DFT results

We ran HSE03 on Zr2AuAg (Cmmm) (on the lattice of Zr2AuZn) (remark: without LO-TO splitting) and found that its highest Γ-point phonon frequency is 230 cm^-1. When InRh$_{2}$Ta (Fm-3m) is calculated with HSE, the DOS within ~0.2 eV of E$_{F}$ is 0.754 states/eV per atom and the average Fermi velocity is 3.148 10⁵ m/s. We ran r2SCAN+SOC on TaHfSc$_{2}$O (P4/mmm) and found that its DOS within ~0.2 eV of E$_{F}$ is 0.860 states/eV per atom. We ran MACE-MPA-0 (machine-learned potential) on Ru$_{3}$Cr$_{5}$ (P4/mmm) (remark: without LO-TO splitting) and found that its highest Γ-point phonon frequency is 232 cm^-1. We ran HSE on TiZr$_{3}$N (Pm-3m) and found that its lowest optical-branch frequency at the BZ center (negative for an imaginary mode) is 135.0 cm^-1. When AgLiHgSiSe4 (I-4) is calculated with Hartree-Fock+SOC, the mean atomic volume is 27.2 Å³ per atom. When ordered Mg$_{0.8}$Zn$_{0.2}$S (I-4m2) is calculated with SevenNet-0 (machine-learned potential), the mean atomic volume is 22.5 Å³ per atom. We ran HSE on MgCdSi2Sb2As2 (C2) and found that its mean atomic volume is 26.8 Å³ per atom.